Computed values

Task: estimate the WC result for Cr3Ge (Pm-3n) (-3% biaxial strain in the (111) plane).
Answer: mean density of states in a window of roughly ±0.2 eV centred on EF 0.735 states/eV per atom

Q: What does optB86b-vdW give for MoZrHf2Si2 (Fmm2)?
A: The mean density of states in a window of roughly ±0.2 eV centred on EF is 0.665 states/eV per atom.

Task: estimate the DFT (PBEsol) result for Au2IrIn3 (P4/mmm) (using the Mg3IrAu2 cell parameters).
Answer: mean density of states in a window of roughly ±0.2 eV centred on EF 0.395 states/eV per atom

Task: estimate the DFT-LDA result for GaPtCa2O6 (R-3) (under 8 GPa pressure).
Answer: mean density of states in a window of roughly ±0.2 eV centred on EF 0.490 states/eV per atom

Q: What does r2SCAN meta-GGA give for Ta2As (P-62m)?
A: The mean density of states in a window of roughly ±0.2 eV centred on EF is 0.462 states/eV per atom.

Task: estimate the DFT (PBEsol) result for B3GaAs4 (P3m1).
Answer: mean density of states in a window of roughly ±0.2 eV centred on EF 0.113 states/eV per atom

Q: What does HSE06 hybrid DFT give for MoP2 (Cmc2_1) ((100)-plane biaxial strain: +1%)?
A: The mean density of states in a window of roughly ±0.2 eV centred on EF is 0.108 states/eV per atom, the total energy per atom referenced to zero strain is 3.815 meV per atom and the ⟨σ∥⟩ (tension positive) is 4.318 GPa.

Task: estimate the r2SCAN+rVV10 result for Pt2Rh (Immm).
Answer: mean density of states in a window of roughly ±0.2 eV centred on EF 1.796 states/eV per atom and mean Fermi speed 3.750 10⁵ m/s

Task: estimate the r2SCAN+rVV10 result for ZrYF6 (Fm-3m) (uniaxially strained by +1% along [110]).
Answer: mean density of states in a window of roughly ±0.2 eV centred on EF 0.953 states/eV per atom, total energy per atom referenced to zero strain -0.129 meV per atom and σ (uniaxial, tension positive) -0.205 GPa

Task: estimate the HSE06 hybrid DFT result for Li2PtSb (F-43m).
Answer: mean density of states in a window of roughly ±0.2 eV centred on EF 0.256 states/eV per atom and mean Fermi speed 9.765 10⁵ m/s

Q: What does DFT (PBEsol) give for SnPbGe3Si3 (Pm) (+2% biaxial strain in the (001) plane)?
A: The mean density of states in a window of roughly ±0.2 eV centred on EF is 0.075 states/eV per atom, the total energy per atom referenced to zero strain is 7.692 meV per atom and the ⟨σ∥⟩ (tension positive) is 2.456 GPa.

Q: What does r2SCAN+SOC give for NbTaTi2C4 (P2/m)?
A: The mean density of states in a window of roughly ±0.2 eV centred on EF is 0.292 states/eV per atom.

Task: estimate the TM result for CrB-type TaB ((001)-plane biaxial strain: +1.6%).
Answer: mean density of states in a window of roughly ±0.2 eV centred on EF 0.226 states/eV per atom, mean Fermi speed 6.330 10⁵ m/s, total energy per atom referenced to zero strain 10.59 meV per atom and ⟨σ∥⟩ (tension positive) 9.317 GPa

Q: What does HSE06 hybrid DFT give for In3Al2N3P2 (R3m) (on the lattice of Ga3Al2N3P2)?
A: The mean density of states in a window of roughly ±0.2 eV centred on EF is 0.060 states/eV per atom.

Task: estimate the rMS-RPBEl result for Cd2Co2Ge (P-3m1).
Answer: mean density of states in a window of roughly ±0.2 eV centred on EF 0.744 states/eV per atom

Task: estimate the mBEEF result for InTa2C (R3m) (using the Hf2InC cell parameters).
Answer: mean density of states in a window of roughly ±0.2 eV centred on EF 0.412 states/eV per atom and mean Fermi speed 4.738 10⁵ m/s